DFT-r2SCAN predicts that Al3Ga2PdLi3 (space group P-62m) (remark: doubtful) has a density of states within about 0.2 eV of the Fermi level of 0.271 states/eV per atom. rMS-RPBEl gives BeSe2 (space group C2/m) (under 2 GPa pressure) (remark: doubtful) a density of states within about 0.2 eV of the Fermi level of 0.168 states/eV per atom, a mean Fermi velocity of 5.186 10⁵ m/s and an enthalpy relative to the Pnnm structure of 76.34 meV/atom. DFT-HSE06 gives Sn2NbS5Se (space group P3m1) (uniaxial ε_[11-20] = -2.25%, ε_⊥ = 0) a density of states within about 0.2 eV of the Fermi level of 0.185 states/eV per atom. DFT-PBEsol predicts that Co5Fe2 (space group Immm) has a density of states within about 0.2 eV of the Fermi level of 1.005 states/eV per atom, a spin polarisation near the Fermi level of -52.52 % and a largest spin moment on one atom of 2.474 μB. DFT-r2SCAN predicts that 1T-hafnium ditelluride (space group P-3m1) (under biaxial strain of -1.2% in the (0001) plane) has a density of states within about 0.2 eV of the Fermi level of 0.202 states/eV per atom and a mean Fermi velocity of 4.226 10⁵ m/s. HSE06+D3(BJ) predicts that SnIrSe4 (space group P2/m) (fixed IrSnS4 cell) has a density of states within about 0.2 eV of the Fermi level of 0.213 states/eV per atom. DFT (LDA) gives W2TaB4 (space group Immm) a density of states within about 0.2 eV of the Fermi level of 0.298 states/eV per atom. DFT-HSE06 gives ZnNi2Co (space group P4mm) a density of states within about 0.2 eV of the Fermi level of 0.281 states/eV per atom, a spin polarisation near the Fermi level of -17.45 % and a largest spin moment on one atom of 2.228 μB.